Simulation summary

Crystal	System	Theory	Remark	Electronic reaction energy [eV]	Reaction free energy with each gas at 1 bar (200 °C) [eV]	Reaction free energy with each gas at 1 bar (300 °C) [eV]	Reaction free energy with each gas at 1 bar (400 °C) [eV]
reaction Rh(EtCp)(cod)(g) + 9/4 CH3OH(g) → Rh(s) + 15/2 C2H4(g) + 9/4 CO(g)	cod: 1,5-cyclooctadiene	optB88-vdW//rev-vdW-DF2	this method missed its lab check, putting depositions too far uphill	5.71	-0.27	-1.38	-2.47
reaction Ir(C2H4)2(acac)(g) + 47/2 O3(g) → Ir(s) + 9 CO2(g) + 47/2 O2(g) + 15/2 H2O(g)	acac: acetylacetonate	r2SCAN+rVV10//rev-vdW-DF2	this method missed its lab check, putting depositions too far uphill	-91.49	-101.78	-104.00	-106.16
reaction MoO2Br2(g) + H2(g) → Mo(s) + O2(g) + 2 HBr(g)	-	r2SCAN+rVV10//rev-vdW-DF2	this method missed its lab check, putting depositions too far uphill	5.43	4.74	4.61	4.48
reaction 2 Rh(CH2CHCH2)3(g) + 9 AlH3(N(CH3)3)(g) → Rh2Al9(s) + 9 N(CH3)3(g) + 9 C2H4(g) + 21/2 H2(g)	-	r2SCAN+rVV10//rev-vdW-DF2	this method missed its lab check, putting depositions too far uphill	-4.72	-16.26	-18.57	-20.87
the reaction RuH2(PF3)4(g) + Al(CH3)3(g) + 1/2 H2(g) → RuAl(s) + 4 PF3(g) + 3 CH4(g)	-	optB88-vdW//rev-vdW-DF2	this method missed its lab check, putting depositions too far uphill	-1.02	-3.92	-4.51	-5.09
the reaction Ru(dmbd)(CO)3(g) + 17 O3(g) → Ru(s) + 6 CO2(g) + 3 CO(g) + 17 O2(g) + 5 H2O(g)	dmbd: 2,3-dimethylbutadiene	optB88-vdW//rev-vdW-DF2	this method missed its lab check, putting depositions too far uphill	-55.47	-64.30	-66.16	-67.98
reaction Nb(N(CH3)2)5(g) + 2 SiH4(g) → NbSi2(s) + 5 CH3NCH2(g) + 13/2 H2(g)	-	rev-vdW-DF2	this method missed its lab check, putting depositions too far uphill	4.53	-2.09	-3.27	-4.46
reaction Ti(CH3)Cl3(g) + 21/4 SiH3Cl(g) → TiSi2(s) + SiCl3CH3(g) + 3/4 SiHCl3(g) + 3/2 SiCl2(g) + 15/2 H2(g)	-	r2SCAN+rVV10//rev-vdW-DF2	this method missed its lab check, putting depositions too far uphill	1.00	-1.33	-1.76	-2.20
reaction 4 RhAl(s) + RhH(PF3)4(g) → 4 AlF3(s) + 2 Rh2P(s) + RhP2(s) + 1/2 H2(g)	-	rev-vdW-DF2	this method missed its lab check, putting depositions too far uphill	-17.43	-15.93	-15.61	-15.31
reaction 3 Ir(EtCp)(cod)(g) + 5 SiH3N(CH3)2(g) → Ir3Si5(s) + 3 cyclo[C(CHCH3)CHCHCHCH](g) + 3 CHCCCH(g) + 17/2 C2H2(g) + 5 HCN(g) + 28 H2(g)	cod: 1,5-cyclooctadiene	rev-vdW-DF2	this method missed its lab check, putting depositions too far uphill	45.64	12.45	6.82	1.12
the reaction Ti(CH3CH(CH3)O)4(g) + 5/2 [AlH(CH3)2]2(g) → TiAl(s) + 4 Al(CH3CH(CH3)O)(CH3)2(g) + 3/2 H2(g) + 2 CH4(g)	-	rev-vdW-DF2	this method missed its lab check, putting depositions too far uphill	0.26	-2.44	-3.00	-3.55
the reaction 4 RuAl(s) + Ru(acac)2(CO)2(g) → 2 Al2O3(s) + 5 Ru(s) + 17/2 C(s) + 7/2 CH4(g)	acac: acetylacetonate	RPBE//rev-vdW-DF2	this method missed its lab check, putting depositions too far uphill	-13.99	-14.53	-14.59	-14.63
the reaction 3 Mo(N(CH3)2)4(g) + SiCl4(g) → Mo3Si(s) + 12 CH3NCH2(g) + 4 H2(g) + 4 HCl(g)	-	optB88-vdW//rev-vdW-DF2	this method missed its lab check, putting depositions too far uphill	12.16	-1.16	-3.52	-5.89
reaction TaCp(CO)4(g) + 3 Al(C2H5)3(g) → Al3Ta(s) + CpH(g) + 9 C2H4(g) + 4 CO(g) + 4 H2(g)	-	rev-vdW-DF2	this method missed its lab check, putting depositions too far uphill	10.74	0.53	-1.30	-3.11
the reaction 48/13 Al3Ta(s) + Ta((CH3)3CN)(N(CH3)2)3(g) → 23/13 Al4C3(s) + 4 AlN(s) + 61/13 TaC(s) + 27/2 H2(g)	-	RPBE//rev-vdW-DF2	this method missed its lab check, putting depositions too far uphill	-5.32	-14.77	-16.09	-17.45
reaction Ni(tmeda)Cl2(g) + 6 SiH3Cl(g) → NiSi2(s) + tmeda(g) + 4 SiCl2(g) + 9 H2(g)	tmeda: tetramethylethylenediamine	r2SCAN+rVV10//rev-vdW-DF2	this method missed its lab check, putting depositions too far uphill	5.06	0.25	-0.63	-1.52